Compound & Symmetry & Functional & Average volume per atom [Å³ per atom] \\
\hline
As$_4$Ba$_2$GaMn$_3$ & C222, #21 & r2SCAN & 23 \\
Al$_7$GeSc$_3$Zn & Cmcm, #63 & r2SCAN & 17 \\
CdCs$_2$Se$_4$Si & Fddd, #70 & r2SCAN+rVV10 & 35 \\
Al$_3$LaO$_9$Sr$_3$ & R3c, #161 & HSE06 & 16 \\
LiAlSi3 & Pnma & r2SCAN & 19 \\
Bi$_3$O$_{11}$Rh$_3$ & Pn$\bar{3}$, #201 & r2SCAN & 12 \\
AgLiPb & P6$_3$/mmc, #194 & r2SCAN & 21 \\
Al$_2$As$_5$CuSi$_2$ & P1, #1 & r2SCAN & 21 \\
ZnGa4ON4 & P63mc & r2SCAN & 12 \\
(NF3)(CF4) & R3m & r2SCAN+rVV10 & 14 \\
Ga4Ge3SiSe4 & R-3m & r2SCAN+D4 & 24 \\
Cs$_2$OTe$_2$ & Cc, #9 & r2SCAN+rVV10 & 41 \\